CaMgAgGa (F-43m), (110)-oriented surface, t_film = 7.3 Å / r²SCAN / density of states within about 0.2 eV of the Fermi level 0.516 states/eV per atom
WCrCo2 (P4/mmm), neutral C interstitial (C_i), 32-site supercell / HSE / density of states within about 0.4 eV of the Fermi level 0.437 states/eV per atom